Simulation summary

Si28B6P4O75 model of BPSG with three B and two P for every 14 Si, reaction P-O + H2O → P-OH + H-O of one molecule with one P-O bond, at one 1.57 Å bond picked as typical, with the attacked P bonded to 4 O, and the leaving O to 1 P and 1 Si at an angle of 127° to the bond, in the product | r2SCAN+rVV10 (remark: the glass is a bond-switching model) | distance between the attacked P and the leaving O: 3.31 Å | P···O separation of the attacked centre and the guest molecule's O: 1.56 Å | internuclear distance r from the transferred H to the O of the attacking molecule: 3.96 Å | distance of the transferred hydrogen atom from the leaving oxygen atom: 0.98 Å